At the HSE06 on r²SCAN geometries level, an extra Co atom in amorphous Ta2O5 (charge +3, Fermi level at mid-gap, mean over cells' lowest sites) (remark: not checked against measurements; a learned potential made the glass) shows a solution energy relative to a free cobalt atom of -4.23 eV. According to r²SCAN+rVV10, PH3 adsorbed on hydroxylated monoclinic ZrO2(001), with 7.5 bridging OH per nm² (coverage 0.93 per nm², intact) has a surface preparation energy (distortion to the adsorption geometry) of 0.20 eV, an energy cost of distorting the adsorbate from its free geometry to its adsorbed geometry of 0.03 eV, a ΔE_int of the deformed adsorbate and slab of -0.76 eV, an E_ads,nl (nonlocal dispersion part of the adsorption energy) of -0.22 eV, a ZPE change on adsorption of 0.07 eV and a highest harmonic wavenumber of the adsorbate of 2447 cm-1. According to binary-encounter-Bethe (BEB) theory on G0W0 levels//ωB97X-D3(BJ), gaseous GeH3(NH2) (name: aminogermane) (remark: not checked against measurements) has a Maxwellian electron-impact ionization rate coefficient at T_e = 2 eV of 1.8e-16 m³/s, a Maxwellian electron-impact ionization rate coefficient at T_e = 3 eV of 1.6e-15 m³/s, a Maxwellian electron-impact ionization rate coefficient at T_e = 5 eV of 1.1e-14 m³/s and a Maxwellian electron-impact ionization rate coefficient at T_e = 10 eV of 5.5e-14 m³/s. At the HSE06 ΔSCF on r²SCAN+rVV10 geometries level, a Si atom (bonded to N and 3 C) of intact adsorbed SiMe3(NMe2) on bare (110) face of InP (areal coverage of 0.68 per square nanometer) (remark: not checked against measurements) shows a binding-energy shift ΔE_B of the Si 2p3/2 level from that of Si bound to N and 3 C in gaseous (CH3)3SiN(CH3)2 of 0.20 eV. According to HSE, an O vacancy with one H 2.4 Å away (charge 0; as H on metal; the missing O was bonded to 2 In, 1 Ga and 1 Zn; the metals nearest to the vacant site are In at 2.0 Å, In at 2.0 Å, In at 2.6 Å, In at 3.3 Å and Ga at 3.5 Å) in a-InGaZnO (In:Ga:Zn = 5:1:3) (remark: not checked against measurements; a learned potential made the glass; the structure isn't a minimum in HSE06; it may ionize in a larger cell) has an energy measured from the midpoint of the two neighbouring charge states' energies (never thermodynamically stable if positive) of 1.52 eV. At the PBEsol at r²SCAN's lattice level, the (C_O–C_O) defect complex in ferroelectric orthorhombic hafnia (charge -1, at a 4-fold site of O, C1 symmetry, local vibrational mode: the highest of 2, mainly a stretch of C-C) (remark: its lab check passed, but had no case like this) shows a harmonic frequency of 1078 cm-1. At the optB88-vdW//rev-vdW-DF2 level, the reaction SiH2OH* → SiH2* + OH* on Mo/Si-terminated tetragonal MoSi2(110) (remark: the same calculation in rev-vdW-DF2 missed its lab check) shows an activation energy from the adsorbed reactant of 0.67 eV. At the r²SCAN+rVV10 on rescaled PBEsol geometries level, a large two-dimensional adatom island on the (100) face of platinum [Fm-3m, no. 225] (unreconstructed surface, 2D Wulff shape from step edges parallel to [010] and [011], T = 0 K) (remark: this method missed its lab check; not converged with the slab's thickness or the k-mesh; sensitive to numerical error, as the lowest step costs so little) shows an island shape anisotropy (largest width over smallest width) of 1.41, a L_step/L_total for island edges along [010] of 0.0 % and a L_step/L_total for island edges along [011] of 100 %. According to r²SCAN, C-doped tetragonal (P42/nmc) ZrO2 with C on 1.56% of anion sites and charge-compensating O vacancies on 1.56% of O sites (σ = 0, Zr32CO62 supercell) (remark: the same calculation in r2SCAN+rVV10 missed its lab check) has an energy relative to the polar orthorhombic Pca2_1 phase of 7.8 meV per formula unit. According to HSE, a Ti_Hf center in hafnium silicate [I41/amd, no. 141] (N↑ − N↓ equivalent to 1 μB at q = +1 and 0 μB at q = 0) (remark: from an extrapolated curve; such values missed their lab check) has a lattice relaxation energy in charge state +1, starting from the relaxed structure of charge state 0 of 1.14 eV and a Huang-Rhys parameter for charge state +1, from the relaxed geometry of charge state 0 of 31. According to HSE, Fe_Ga defect near the interface between amorphous Al2O3 and the amorphous InGaZnO4 beneath it (distance to interface 2 = 0.4 Å, in a-InGaZnO4, O coordination number 5) (remark: one site in one model; one charge is only metastable; the glass itself may hold the carrier) has a (0/-1) charge transition level above the VBM of amorphous InGaZnO4 of 2.92 eV, an E_CBM(a-InGaZnO4) − ε(0/-1) of -0.30 eV, a (0/-1) charge transition level above the VBM of amorphous Al2O3 of 2.79 eV and an E_CBM(a-Al2O3) − ε(0/-1) of 2.64 eV. At the r²SCAN+rVV10//rev-vdW-DF2 level, the reaction Cu(dmap)2(g) + [AlCl3]2(g) + 3 H2(g) → CuAl2(s) + Hdmap(g) + CH3N(CH3)CH2C(CH3)O(g) + 6 HCl(g) (Hdmap: 1-dimethylamino-2-propanol, dmap: 1-dimethylamino-2-propoxide) (remark: this method missed its lab check, putting depositions too far uphill) shows an electronic reaction energy ΔE_r of 6.87 eV, a thermodynamic driving force as ΔG of reaction at 200 °C, each gas at 1 bar of 4.28 eV, a thermodynamic driving force as ΔG of reaction at 300 °C, each gas at 1 bar of 3.76 eV and a thermodynamic driving force as ΔG of reaction at 400 °C, each gas at 1 bar of 3.24 eV. According to LAK on r²SCAN geometries, a Zn atom (bonded to 4 O; 1.88 Å from the defect) at an O vacancy (charge +2; the missing O was bonded to 4 Zn; nearest metals Zn at 1.9 Å, Zn at 2.2 Å, Zn at 2.4 Å, Zn at 2.7 Å and Zn at 2.9 Å) in amorphous In-Ga-Zn oxide (In:Ga:Zn = 1:1:2) (remark: such values missed their lab check; a learned potential made the glass) has a QCC C_Q for Zn-67 of 42.7 MHz. According to r²SCAN, an O atom (bonded to 1 In and 3 Zn; 3.18 Å from the defect) at an O vacancy holding one H (charge -1; as H on metal; the missing O was bonded to 1 In and 3 Zn; nearest metals Zn at 1.9 Å, Zn at 2.0 Å, Zn at 2.1 Å, In at 2.2 Å and Zn at 3.1 Å) in amorphous In-Zn oxide (In:Zn = 1:3) (remark: not checked against measurements; a learned potential made the glass; it may ionize in a larger cell; metals trap two of the electrons, and in HSE06 such forms are almost never as stable as charge +1; without the cell's charged background, about 0.2 eV higher per unit of positive charge; with the core hole its sign may differ) has an O 1s XPS binding energy shift (initial-state approximation) referenced to the mean of all O sites in the defect-free film of 0.34 eV and an initial-state oxygen 1s core-electron binding energy minus that of the same atom without the defect of 0.26 eV. At the rev-vdW-DF2 level, Cs adatom on free-standing monolayer h-BN (remark: the electrons may not be bound; such values missed their lab check) shows a (0/+) CTL above the VBM of 2.61 eV and a vacuum-referenced (+1/0) charge transition level of -3.36 eV. According to r²SCAN, an O atom (bonded to 1 Ga and 2 Zn at 1.81 to 1.95 Å) in a-InGaZnO (In:Ga:Zn = 1:3:6) (pristine, quenched model 6) (remark: such values missed their lab check; a learned potential made the glass) has a ¹⁷O quadrupole coupling C_Q (eQV_zz/h) of 4.91 MHz and a quadrupolar asymmetry of 0.45. According to r²SCAN ΔSCF on r²SCAN+rVV10 geometries, a surface Co atom (bonded to 9 Co, and to 2 C and Ru of the adsorbate; 0.1 Å above the adsorbate-free surface's top heavy atom) beside intact adsorbed (benzene)(1,3-cyclohexadiene)ruthenium on bare Co(0001) (coverage 1.19 per nm²) (remark: its lab check passed, but had no case like this; partly dissociated, with a bond stretched by over 18%; about the mean of a spin-split line) has a binding energy offset of the cobalt 2p3/2 photoemission peak from the substrate's own peak of 0.08 eV, a Co 2p3/2 XPS shift due to initial-state effects, measured from the substrate's own peak of -0.11 eV and a core-hole screening contribution to the Co 2p3/2 BE shift relative to the substrate signal of 0.19 eV. According to DD-r²SCAN + one-dimensional multiphonon theory with HSE06 coupling, the (H_i–N_O) defect complex in zinc oxide (total magnetic moment 1 μB for q = +1 and 0 μB for q = 0, metastable configuration at q = 0) (remark: the carrier changes its orbital on the way; one vibration describes it poorly; from an extrapolated curve; near or past the s-wave limit, so it only shows fast capture; such values missed their lab check badly, and real capture can be far faster) has a direct nonradiative multiphonon hole capture cross section at room temperature, initial charge state 0 of 8.2e-14 cm². At the ωB97M-V/SMD//B3LYP-D4 level, HF-induced Ge-Ge bond breaking in GeH2(GeH3)-GeH3 (a germanium cluster model) in water (no added explicit water, 1 mol L⁻¹ etchant, direct reaction path bypassing any adduct) (remark: this method missed its lab check) shows a Gibbs free energy of the reactant complex relative to the separated reactants at 25 °C of 21.6 kJ mol⁻¹, a relative free energy of the transition state with respect to the separated reactants, Ge-F forms, Ge-Ge breaks and H transfers, 25 °C of 193.7 kJ mol⁻¹ and a Gibbs energy ΔG of the post-reactive complex relative to the reactants at infinite separation (25 °C) of -0.4 kJ mol⁻¹. At the GGA-PBEsol level, the band of the Zn-O stretch of O bonded to two Ga and two Zn (mixed with the Zn-C stretch of CH2 bonded to C and Zn; one mode per cell) at the reacting site after the step O-H* + ZnEt2 → O-ZnEt* + C2H6 on amorphous InGaZnO4 with 6.9 OH per nm² (1.2 nm² cell) (remark: not checked against measurements; one small patch, and a learned potential made the glass; the product may have lower forms; rough, from few k-points) shows an I_IR per cell (in-plane, x + y) of 92 km/mol. At the RPBE//r²SCAN+rVV10 level, the reaction O-H* + Ti(NMe2)4 → O-Ti(NMe2)3* + HNMe2 (first ligand exchange) on AlN(10-10) passivated with OH on Al and H on N, one on each top-layer atom (slab model with a 0.93 nm² lateral cell) (remark: not checked against measurements) shows a reactant adsorption energy (negative if bound) of 1.20 eV. At the r²SCAN level, a Ga atom (bonded to 6 O; to 5 O without the defect; 3.60 Å from the defect) at an O vacancy (charge +2; the missing O was bonded to 3 Ga; nearest metals Ga at 1.9 Å, Ga at 1.9 Å, Ga at 2.0 Å, Ga at 3.1 Å and Ga at 3.2 Å) in am-Ga2O3 (remark: such values missed their lab check; a learned potential made the glass; the sign means little, as η is near 1) shows a ⁷¹Ga NMR quadrupolar coupling parameter C_Q of 19.3 MHz and a quadrupolar asymmetry of 1. At the RPBE//r²SCAN+rVV10 level, the (111) surface of CoSi2, terminated by a Si-Co-Si trilayer and initially bare, after adsorbing 16.4 S per square nanometre (periodic surface cell, 1.10 nm² in area) (remark: a rebuilt layer, which a real surface needn't reach) shows a φ of 5.14 eV and a work function change upon surface modification of 0.09 eV. According to r²SCAN+rVV10, the band of the skeletal bend at CH bonded to two C and Hf (the 2nd highest in wavenumber of 3 such; one mode per cell) at the reacting site after the step O-H* + Hf(MeCp)2Me(OMe) → O-Hf(MeCp)Me(OMe)* + MeCpH on α-cristobalite SiO2(101) slab bearing 4.9 single silanols (≡Si-OH) per square nanometer of surface (computational cell 1.6 nm² in area) (remark: such values missed their lab check in r2SCAN+rVV10; the product may have lower forms) has a harmonic vibrational frequency of 629 cm-1 and an ω_harm (D in place of H) of 554 cm-1.